Computed values

compound & symmetry & system & functional & remark & lowest plasmon resonance energy (max-conductivity or avg. polarization) [eV] \\
\hline
Cl6 Hg4 Ta1 & Pm, No. 6 & wavelength: 633, thickness: 10 & r2SCAN+rVV10, for the best-conducting or the mean polarisation & above a zero of ε1 at 2.54 eV that is too damped to count & 4.94 \\